First-principles data

An In atom (bonded to 5 O; to 6 O without the defect; 2.54 Å from the defect) at an O vacancy holding one H (charge +1; as H on metal; the missing O was bonded to 2 In, 1 Ga and 1 Zn; nearest metals Ga at 2.0 Å, In at 2.0 Å, In at 2.5 Å, Zn at 2.8 Å and Zn at 3.5 Å) in amorphous InGaZnO4 of low density (4.75 g/cm³) was studied in HSE06 on r²SCAN geometries (remark: such values missed their lab check, which had only other elements; a learned potential made the glass), where its quadrupole coupling constant C_Q of ¹¹⁵In equals 301 MHz.